r2SCAN+rVV10 gives SnFr6Br8 (space group R-3, rhombohedral) a mean atoms-in-molecules (AIM) charge on Fr of 0.84 e, a mean atoms-in-molecules (AIM) charge on Sn of 1.18 e and a mean atoms-in-molecules (AIM) charge on Br of -0.78 e.
DFT-r2SCAN predicts that AmSr2O4 (space group Pbam, orthorhombic) has a mean atoms-in-molecules (AIM) charge on Sr of 1.57 e, a mean atoms-in-molecules (AIM) charge on Am of 2.26 e and a mean atoms-in-molecules (AIM) charge on O of -1.35 e.
DFT-r2SCAN predicts that antiperovskite Cu3PdN has a mean atoms-in-molecules (AIM) charge on Pd of -0.39 e, a mean atoms-in-molecules (AIM) charge on Cu of 0.55 e and a mean atoms-in-molecules (AIM) charge on N of -1.27 e.
r2SCAN+rVV10 predicts that C14H14Cu2I2N4 (space group P-1, triclinic) has a mean atoms-in-molecules (AIM) charge on Cu of 0.62 e, a mean atoms-in-molecules (AIM) charge on C of 0.29 e, a mean atoms-in-molecules (AIM) charge on N of -1.30 e, a mean atoms-in-molecules (AIM) charge on H of 0.08 e and a mean atoms-in-molecules (AIM) charge on I of -0.58 e.